| formula | space group | system | method | remark | result |
|---|---|---|---|---|---|
| zinc-blende GaAs | F-43m | Ga on As's site next to a vacancy of As, in its lowest form at each charge | DD-r2SCAN | - | relaxation volume (charge 0) -7.3 Å³; slope of the formation energy with tensile biaxial strain in the (001) plane (charge 0, minimum over orientations) 30 meV/%; slope of the formation energy with tensile biaxial strain in the (001) plane (charge 0, maximum over orientations) 58 meV/%; slope of the formation energy with tensile strain under uniaxial stress along [110] (charge 0, minimum over orientations) -47 meV/%; slope of the formation energy with tensile strain under uniaxial stress along [110] (charge 0, maximum over orientations) 104 meV/% |
| aluminum nitride | - | Li-Be pair (LiAl–BeAl), lowest-energy structure taken separately for each charge | HSE06 | the pair may not be bound; not checked against measurements | relaxation volume (charge -2, Fermi level at the valence band top) 0.3 Å³; relaxation volume (charge -2, Fermi level at the conduction band bottom) -13.7 Å³; slope of the formation energy with tensile biaxial strain in the (001) plane (charge -2, Fermi level at the valence band top) -224 meV/%; slope of the formation energy with tensile strain under uniaxial stress along [100] (charge -2, Fermi level at the valence band top, minimum over orientations) -86 meV/%; slope of the formation energy with tensile strain under uniaxial stress along [100] (charge -2, Fermi level at the valence band top, maximum over orientations) -73 meV/% |
| gallium(III) nitride | - | In-F pair (InGa–FN), lowest-energy structure taken separately for each charge | HSE06 | not checked against measurements | relaxation volume (charge 0) 11.2 Å³; slope of the formation energy with tensile biaxial strain in the (001) plane (charge 0) -153 meV/%; slope of the formation energy with tensile strain under uniaxial stress along [100] (charge 0, minimum over orientations) -85 meV/%; slope of the formation energy with tensile strain under uniaxial stress along [100] (charge 0, maximum over orientations) 8 meV/% |
| indium(III) phosphide | - | S-Cd pair (SP–CdIn), lowest-energy structure taken separately for each charge | r2SCAN | - | relaxation volume (charge 0) 0.3 Å³; slope of the formation energy with tensile biaxial strain in the (001) plane (charge 0) -1 meV/%; slope of the formation energy with tensile strain under uniaxial stress along [110] (charge 0, minimum over orientations) -2 meV/%; slope of the formation energy with tensile strain under uniaxial stress along [110] (charge 0, maximum over orientations) 0 meV/% |
| 3C-silicon carbide | - | Ag-on-Si substitution (AgSi), lowest-energy structure taken separately for each charge | HSE06 | not checked against measurements | relaxation volume (charge +1, Fermi level at the valence band top) 8.0 Å³; relaxation volume (charge +1, Fermi level at the conduction band bottom) 7.6 Å³; slope of the formation energy with tensile biaxial strain in the (001) plane (charge +1, Fermi level at the valence band top) -153 meV/%; slope of the formation energy with tensile strain under uniaxial stress along [110] (charge +1, Fermi level at the valence band top, minimum over orientations) -105 meV/%; slope of the formation energy with tensile strain under uniaxial stress along [110] (charge +1, Fermi level at the valence band top, maximum over orientations) -57 meV/% |
| zircon (ZrSiO4) | - | vacancy-La pair (VO–LaZr), lowest-energy structure taken separately for each charge | HSE06 | not checked against measurements | relaxation volume (charge -1, Fermi level at the valence band top) 12.2 Å³; relaxation volume (charge -1, Fermi level at the conduction band bottom) 7.8 Å³; slope of the formation energy with tensile biaxial strain in the (001) plane (charge -1, Fermi level at the valence band top) -209 meV/%; slope of the formation energy with tensile strain under uniaxial stress along [100] (charge -1, Fermi level at the valence band top, minimum over orientations) -126 meV/%; slope of the formation energy with tensile strain under uniaxial stress along [100] (charge -1, Fermi level at the valence band top, maximum over orientations) -74 meV/% |
| m-hafnia | - | Y-C pair (YHf–CO), lowest-energy structure taken separately for each charge | HSE06 | not checked against measurements | relaxation volume (charge 0) 9.1 Å³ |
| nickel monoaluminide | Pm-3m | I at an interstitial site (I_i), metastable kick-out configuration, I on an Al site, neighbours 8 Ni and 7 Al, displaced Al forms an Al-on-Ni antisite, Ni relaxed off-lattice, 0.19 Å from nearest ideal Al site | r2SCAN | rough, from a coarse k-mesh | relaxation volume 38.2 Å³ |
| rutile germania | P42/mnm | Pd-on-Ge substitution (PdGe), lowest-energy structure taken separately for each charge | HSE06 | not checked against measurements | relaxation volume (charge -1, Fermi level at the valence band top) 9.2 Å³; relaxation volume (charge -1, Fermi level at the conduction band bottom) 0.7 Å³ |
| silicon | - | Mn-Au pair (Mn_i–Au_Si), lowest-energy structure taken separately for each charge | DD-r2SCAN | - | relaxation volume (charge +1, Fermi level at the valence band top) 11.1 Å³; relaxation volume (charge +1, Fermi level at the conduction band bottom) 8.4 Å³; slope of the formation energy with tensile biaxial strain in the (001) plane (charge +1, Fermi level at the valence band top) -87 meV/%; slope of the formation energy with tensile strain under uniaxial stress along [110] (charge +1, Fermi level at the valence band top, minimum over orientations) -74 meV/%; slope of the formation energy with tensile strain under uniaxial stress along [110] (charge +1, Fermi level at the valence band top, maximum over orientations) -7 meV/% |
| c-BN | - | Zn on B's site next to a vacancy of B, in the lowest form on its migration path | PBEsol | the pair may not be bound; not checked against measurements | relaxation volume (charge -4, Fermi level at the valence band top) 13.9 Å³; relaxation volume (charge -4, Fermi level at the conduction band bottom) 12.2 Å³ |
| gallium(III) phosphide | - | Zr-on-Ga substitution (ZrGa), lowest-energy structure taken separately for each charge | r2SCAN | not checked against measurements | relaxation volume (charge +1, Fermi level at the valence band top) 14.3 Å³; relaxation volume (charge +1, Fermi level at the conduction band bottom) 11.2 Å³; slope of the formation energy with tensile biaxial strain in the (001) plane (charge +1, Fermi level at the valence band top) -90 meV/%; slope of the formation energy with tensile strain under uniaxial stress along [110] (charge +1, Fermi level at the valence band top) -44 meV/% |
| α-quartz silicon dioxide | - | S-Al pair (SO–AlSi), lowest-energy structure taken separately for each charge | r2SCAN | not checked against measurements | relaxation volume (charge 0) 21.8 Å³ |
| θ-aluminum oxide | - | Hf-Ga pair (HfAl–GaAl), lowest-energy structure taken separately for each charge | r2SCAN | not checked against measurements | relaxation volume (charge +1, Fermi level at the valence band top) 13.1 Å³; relaxation volume (charge +1, Fermi level at the conduction band bottom) 20.2 Å³; slope of the formation energy with tensile biaxial strain in the (001) plane (charge +1, Fermi level at the valence band top) -262 meV/%; slope of the formation energy with tensile strain under uniaxial stress along [100] (charge +1, Fermi level at the valence band top) -59 meV/% |
| wurtzite ZnO | P63mc | In on Zn's site next to Na on Zn's site, in its lowest form at each charge | DD-r2SCAN | not checked against measurements | relaxation volume (charge 0) 11.2 Å³; slope of the formation energy with tensile biaxial strain in the (001) plane (charge 0) -154 meV/%; slope of the formation energy with tensile strain under uniaxial stress along [100] (charge 0, minimum over orientations) -43 meV/%; slope of the formation energy with tensile strain under uniaxial stress along [100] (charge 0, maximum over orientations) -42 meV/% |
| magnesia | - | vacancy-Sc pair (VO–ScMg), lowest-energy structure taken separately for each charge | HSE06 | not checked against measurements | relaxation volume (charge +1, Fermi level at the valence band top) 6.2 Å³; relaxation volume (charge +1, Fermi level at the conduction band bottom) 16.5 Å³; slope of the formation energy with tensile biaxial strain in the (001) plane (charge +1, Fermi level at the valence band top, minimum over orientations) -92 meV/%; slope of the formation energy with tensile biaxial strain in the (001) plane (charge +1, Fermi level at the valence band top, maximum over orientations) -79 meV/%; slope of the formation energy with tensile strain under uniaxial stress along [110] (charge +1, Fermi level at the valence band top, minimum over orientations) -44 meV/%; slope of the formation energy with tensile strain under uniaxial stress along [110] (charge +1, Fermi level at the valence band top, maximum over orientations) -38 meV/% |
| bixbyite indium(III) oxide | Ia-3 | Mo-Ga pair (MoIn–GaIn), lowest-energy structure taken separately for each charge | DD-r2SCAN | not checked against measurements | relaxation volume (charge +3, Fermi level at the valence band top) -6.1 Å³; relaxation volume (charge +3, Fermi level at the conduction band bottom) 11.0 Å³; slope of the formation energy with tensile biaxial strain in the (001) plane (charge +3, Fermi level at the valence band top, minimum over orientations) 64 meV/%; slope of the formation energy with tensile biaxial strain in the (001) plane (charge +3, Fermi level at the valence band top, maximum over orientations) 79 meV/%; slope of the formation energy with tensile strain under uniaxial stress along [110] (charge +3, Fermi level at the valence band top, minimum over orientations) -13 meV/%; slope of the formation energy with tensile strain under uniaxial stress along [110] (charge +3, Fermi level at the valence band top, maximum over orientations) 68 meV/% |
| rhombohedral LAO | - | Sc-on-Al substitution (ScAl), lowest-energy structure taken separately for each charge | DD-r2SCAN | rough, as the host's stress is far from linear; not checked against measurements | relaxation volume (charge +1, Fermi level at the valence band top) 13.5 Å³; relaxation volume (charge +1, Fermi level at the conduction band bottom) 12.2 Å³ |
| cubic yttria | - | Be at an interstitial site (Be_i), in the lowest-energy configuration along its migration path | PBEsol | a rival form or path lies close; not checked against measurements | relaxation volume (charge +2, Fermi level at the valence band top) 7.4 Å³; relaxation volume (charge +2, Fermi level at the conduction band bottom) 15.6 Å³ |
| β-gallium(III) oxide | - | C-Be pair (CO–BeGa), lowest-energy structure taken separately for each charge | HSE06 | not checked against measurements | relaxation volume (charge +3, Fermi level at the valence band top) 6.0 Å³; relaxation volume (charge +3, Fermi level at the conduction band bottom) 28.2 Å³; slope of the formation energy with tensile biaxial strain in the (001) plane (charge +3, Fermi level at the valence band top) 102 meV/%; slope of the formation energy with tensile strain under uniaxial stress along [100] (charge +3, Fermi level at the valence band top) 125 meV/% |
| β-silicon nitride | P63/m | Si-Ge pair (SiN–GeSi), lowest-energy structure taken separately for each charge | HSE06 | not checked against measurements | relaxation volume (charge -1, Fermi level at the valence band top) 12.4 Å³; relaxation volume (charge -1, Fermi level at the conduction band bottom) 10.2 Å³; slope of the formation energy with tensile biaxial strain in the (001) plane (charge -1, Fermi level at the valence band top) -260 meV/%; slope of the formation energy with tensile strain under uniaxial stress along [100] (charge -1, Fermi level at the valence band top, minimum over orientations) -228 meV/%; slope of the formation energy with tensile strain under uniaxial stress along [100] (charge -1, Fermi level at the valence band top, maximum over orientations) 115 meV/% |
| HfSiO4 | I41/amd | interstitial Sb, in the lowest form on its migration path | PBEsol | a rival form or path lies close; not checked against measurements | relaxation volume (charge +3, Fermi level at the valence band top) 24.0 Å³; relaxation volume (charge +3, Fermi level at the conduction band bottom) 35.0 Å³ |
| cadmium telluride | - | vacancy-As pair (VCd–AsTe), lowest-energy structure taken separately for each charge | HSE06 | not checked against measurements | relaxation volume (charge -2, Fermi level at the valence band top) -29.9 Å³; relaxation volume (charge -2, Fermi level at the conduction band bottom) -57.4 Å³; slope of the formation energy with tensile biaxial strain in the (001) plane (charge -2, Fermi level at the valence band top) 52 meV/%; slope of the formation energy with tensile strain under uniaxial stress along [110] (charge -2, Fermi level at the valence band top, minimum over orientations) 22 meV/%; slope of the formation energy with tensile strain under uniaxial stress along [110] (charge -2, Fermi level at the valence band top, maximum over orientations) 29 meV/% |
| rutile SnO2 | P42/mnm | Zn on Sn's site next to interstitial H, in its lowest form at each charge | DD-r2SCAN | not checked against measurements | relaxation volume (charge 0) 3.6 Å³ |